Calculated properties

| crystal | space group | case | method | remark | formation energy E_f [eV] |
|---|---|---|---|---|---|
| RuRh3Al4 | Pmmm | neutral Rh vacancy (site 2 of 2), 32-atom cell, from the pure elements | DFT-PBEsol | - | 2.56 |
| In3N2As | Cm | neutral N vacancy (site 4 of 4), 36-atom cell, from the pure elements | PET-OMAD-S (machine-learned potential) | - | 1.01 |
| Ge10SiSn | P3m1 | neutral germanium-on-tin antisite defect, vs. pure elements, 48 atoms/cell | PET-OMat-S (machine-learned potential) | - | -0.28 |
| Ti5P3 | P63/mcm | neutral P vacancy, 32-atom cell, P-rich | DFT-HSE06 | doubtful: it includes the strain energy of another functional's geometry | 4.24 |
| Co2MnTa | Fm-3m | neutral cobalt vacancy defect, vs. pure elements, 32 atoms/cell | DFT-r2SCAN | - | 2.21 |
| ordered Sn0.2Si0.8C | Cm | neutral tin self-interstitial, vs. pure elements, 30 atoms/cell | LAK | doubtful: it includes the strain energy of another functional's geometry | 14.41 |
| Ca2CuN2 | I4/mmm | neutral copper self-interstitial, vs. pure elements, 25 atoms/cell | DFT-HSE06 | doubtful: it includes the strain energy of another functional's geometry | 1.04 |
| Au2InZn2 | I4/mmm | neutral zinc-on-indium antisite defect, vs. pure elements, 25 atoms/cell | TM | doubtful: it includes the strain energy of another functional's geometry | 0.59 |
| Ti3TaRu3Co | P4mm | neutral Co-on-Ru antisite (next to 1 Co, 5 Ru and 8 Ti), 32-atom cell, from the pure elements | DFT-r2SCAN | - | 0.97 |
| AuC2Hf4S | P-6m2 | neutral krypton interstitial defect, vs. pure elements, 32 atoms/cell | PET-MAD-S 1.6 (machine-learned potential) | - | 7.08 |
| AgCoZr4 | P4/mmm | neutral silver vacancy defect, vs. pure elements, 24 atoms/cell | MACE-MPA-0 (machine-learned potential) | - | 1.38 |
| AsHfPTi | P6_3mc | neutral arsenic vacancy defect, vs. pure elements, 32 atoms/cell | DFT-PBEsol | - | 3.61 |
| Ag4As3Ba2Sb | P-4m2 | neutral silver vacancy defect (site 3 of 3), vs. pure elements, 30 atoms/cell | DFT-HSE06 | doubtful: it includes the strain energy of another functional's geometry | 0.50 |
| CaCo4La | F-43m | neutral calcium-on-lanthanum antisite defect, vs. pure elements, 24 atoms/cell | DFT-HSE06 | doubtful: it includes the strain energy of another functional's geometry | -2.07 |
| BBe2F2H4NO3 | R3 | neutral boron-on-beryllium antisite defect (site 1 of 2), vs. pure elements, 52 atoms/cell | r2SCAN+rVV10 | - | 5.40 |
| LaAgCuGe2 | I-4m2 | neutral La vacancy, 25-atom cell, from the pure elements | DFT-r2SCAN | - | 4.65 |
| Cu2GeS4Sr | P3_221 | neutral strontium self-interstitial, vs. pure elements, 24 atoms/cell | DFT-HSE06 | doubtful: it includes the strain energy of another functional's geometry | -0.25 |
| CsZn2BO3Cl2 | R32 | neutral Cs vacancy, 36-atom cell, from the pure elements | DFT-r2SCAN | - | 5.73 |
| NbRb3Se3Te | R3m | neutral niobium-on-tellurium antisite defect, vs. pure elements, 32 atoms/cell | SCAN+rVV10 | doubtful: it includes the strain energy of another functional's geometry | 7.29 |
| HfLaRh2 | P4/mmm | neutral lanthanum-on-hafnium antisite defect, vs. pure elements, 32 atoms/cell | DFT-HSE06 | doubtful: it includes the strain energy of another functional's geometry | 1.23 |
| NbSe3TeW | P3m1 | neutral tellurium vacancy defect (site 2 of 2), vs. pure elements, 48 atoms/cell | rev-vdW-DF2 | doubtful: it includes the strain energy of another functional's geometry | 1.92 |
| Cu11Sb3 | Pm | neutral copper-on-antimony antisite defect (site 1 of 3), Cu-rich environment, 28 atoms per supercell | DFT-HSE06 | doubtful: it includes the strain energy of another functional's geometry | 0.09 |
| Ge2Si2Ti3V | Pmmm | neutral vanadium-on-titanium antisite defect (site 2 of 3), vs. pure elements, 32 atoms/cell | mBEEF | doubtful: it includes the strain energy of another functional's geometry | 0.58 |
| Sc2InGaO6 | R3 | neutral Sc vacancy (site 2 of 2), 40-atom cell, from the pure elements | DFT-PBEsol | - | 13.63 |